DFT results

RPA@r2SCAN predicts that Sr3SiS (space group Pm-3m) has a formation enthalpy of -0.91 eV/atom.

GGA-PBEsol gives triclinic AgAlIBr3 (space group P1) a formation enthalpy of -0.93 eV/atom.

SCAN gives SrBiCuS2Se (space group Cmcm) (remark: doubtful: it includes the strain energy of another functional's geometry) a formation enthalpy of -0.98 eV/atom.

MACE-MPA-0 (machine-learned potential) gives Ti4CO2N (space group P4/mmm) a formation enthalpy of -1.98 eV/atom.

mBEEF gives orthorhombic Li2HgBr4 (space group Ama2) (remark: doubtful: it includes the strain energy of another functional's geometry) a formation enthalpy of -1.28 eV/atom.

DFT-LDA gives orthorhombic CdHg2S2Se (space group Cmc21) (remark: doubtful: it includes the strain energy of another functional's geometry) a formation enthalpy of -0.40 eV/atom.

DFT-LDA predicts that NbTaIr6 (space group P-6m2) (remark: doubtful: it includes the strain energy of another functional's geometry) has a formation enthalpy of -0.64 eV/atom.

RPA@r2SCAN predicts that In3BN4 (space group P-6m2) has a formation enthalpy of 0.56 eV/atom.

DFT-LDA gives CdSiN2 (space group P-6m2) a formation enthalpy of 0.58 eV/atom.

GGA-PBEsol gives delta-tungstia a formation enthalpy of -2.21 eV/atom. As measured, it has a formation enthalpy of -843 kJ/mol (triclinic).

vdW-DF3-opt1 predicts that monoclinic RuBi2 (space group C2/m) has a formation enthalpy of 0.13 eV/atom.

SevenNet-0 (machine-learned potential) predicts that AgAlSiSe4 (space group I-4) has a formation enthalpy of -0.54 eV/atom.

rev-vdW-DF2 predicts that rhombohedral In4N2PSb (space group R3m) has a formation enthalpy of 0.15 eV/atom.

PET-OMAD-S (machine-learned potential) predicts that triclinic SrCa2In2As4 (space group P-1) (ordered, space group P-1) has a formation enthalpy of -0.80 eV/atom.

HSE gives hexagonal Ru3GaGe2 (space group P6/mmm) (remark: doubtful: it includes the strain energy of another functional's geometry) a formation enthalpy of -0.16 eV/atom.

optPBE-vdW predicts that tetragonal ScTiCu4In2 (space group I4mm) (remark: doubtful: it includes the strain energy of another functional's geometry) has a formation enthalpy of -0.09 eV/atom.

HSE gives trigonal PbHg2Te3 (space group P-3m1) (remark: doubtful: it includes the strain energy of another functional's geometry) a formation enthalpy of -0.19 eV/atom.

HSE gives hexagonal SrAg3Al2 (space group P6/mmm) a formation enthalpy of -0.23 eV/atom.

MACE-MPA-0 (machine-learned potential) predicts that tetragonal TaCu2Al5 (space group I4/mmm) has a formation enthalpy of -0.24 eV/atom.

GGA-PBEsol predicts that rhombohedral Y2Ta2Rh3 (space group R-3m) has a formation enthalpy of -0.43 eV/atom.

DFT-LDA gives rhombohedral Y4Au2InGa (space group R-3m) (remark: doubtful: it includes the strain energy of another functional's geometry) a formation enthalpy of -0.71 eV/atom.

MACE-MPA-0 (machine-learned potential) predicts that orthorhombic Sr2Pd3Ag4 (space group Fmmm) has a formation enthalpy of -0.38 eV/atom.

rev-vdW-DF2 predicts that trigonal ZrSnSe2Te2 (space group P-3m1) has a formation enthalpy of -0.65 eV/atom.

GGA-PBEsol gives orthorhombic Nb3CAs (space group Cmcm) a formation enthalpy of -0.67 eV/atom.

PET-OMat-S (machine-learned potential) gives hexagonal HfPdSb (space group P-62m) a formation enthalpy of -0.55 eV/atom.

r²SCAN gives InGeO3 (space group P-31m) a formation enthalpy of -1.70 eV/atom.

r²SCAN predicts that orthorhombic Fe5MnPt6 (space group Immm) (remark: not the ground state) has a formation enthalpy of -0.38 eV/atom.

r²SCAN gives tetragonal HfTiAg (space group I4mm) a formation enthalpy of -0.07 eV/atom.

GGA-PBEsol predicts that monoclinic In2SeS (space group P2/m) has a formation enthalpy of -0.51 eV/atom.

HSE predicts that Na2ZnCdAs2 (space group P-4m2) has a formation enthalpy of -0.46 eV/atom.

MACE-MPA-0 (machine-learned potential) gives tetragonal NaGeO (space group I4/mmm) a formation enthalpy of -1.14 eV/atom.

HSE predicts that hexagonal Y3PdNiCuAl3 (space group P-6) has a formation enthalpy of -0.73 eV/atom.